Calculated properties

When Si substituting for Ti at the metastable form of the coincidence interface of C54 TiSi2(001) with N-terminated TiN(111) (1 antisite per 1.38 nm², 7:19 surface-cell coincidence, twist 4.2°, TiN strain -3.1% and -3.6%, axes set so that a < b < c) is calculated with RPBE (remark: not checked against measurements; an idealized interface, with no sites tried inside the TiN; the clean interface may be only metastable), the minimum segregation energy over all sites, relative to a substitutional site in bulk TiSi2 (negative if bound) is -2.28 eV.